crystal; case; functional; remark; metastable E(-/2-) - E_VBM [eV]
monoclinic HfO2; La dopant on a Hf site complexed with a Ba dopant on a Hf site (LaHf–BaHf); r2SCAN; the host may rearrange around Ba_Hf–La_Hf(-1); 0.92